[PET-OMat-S (machine-learned potential)] SnSi2CGe2 (P3m1, trigonal): lowest zone-centre optic mode frequency (negative when imaginary) = 34.69 cm⁻¹
[PBE] Cs2AgGaCl6 (P4/mmm, tetragonal), external pressure of 3 GPa: mean density of states in a window of roughly ±0.2 eV centred on E_F = 0.104 states/eV per atom
[PBE] HfTaC2 (P2/m, monoclinic), P2/m-ordered: cell volume per atom = 11.8 Å3/atom
[PBEsol] WMo3N4 (C2/m, monoclinic), uniaxial [010] strain of -1.5%: mean density of states in a window of roughly ±0.2 eV centred on E_F = 0.440 states/eV per atom, strain energy = 3.898 meV/atom, uniaxial stress σ (positive in tension) = -8.170 GPa
[PW91] SrCd3F8 (Pm-3m), at 8 GPa: cell volume per atom = 13.4 Å3/atom
[PBE] Mn3Co3Ga2N2 (Pmmm, orthorhombic): calculated electronic band gap = 0.00 eV
[PBEsol] InGaSTe (Pmn2_1, orthorhombic): m_e* = 0.24 m_e
[PW91] LiNiZn2 (Fm-3m): cell volume per atom = 12.7 Å3/atom